{"compound": "gallium nitride GaN", "system": "Be_{Ga}-Mn_{Ga}, charge -1, spin 2, about Cs symmetry, nucleus: N with 1 Be at 1.83 Å, 1 Mn at 1.92 Å and 2 Ga at 1.97 Å, 1.92 Å from the atom with the most spin", "method": "r²SCAN on HSE06 geometries", "remark": "the sign means little, as η is near 1", "quadrupole coupling eQVzz/h of ¹⁴N [MHz]": -1.46}
{"compound": "aluminum nitride AlN", "system": "B_{Al}-Y_{Al}, charge -1, spin 1/2, about Cs symmetry, nucleus: N with 1 B at 1.52 Å, 2 Al at 1.86 Å and 1 Y at 2.17 Å, 1.52 Å from the atom with the most spin", "method": "hybrid DFT (HSE06)", "remark": "the sign means little, as η is near 1", "quadrupole coupling eQVzz/h of ¹⁴N [MHz]": 1.47, "field-gradient asymmetry η": 0.97}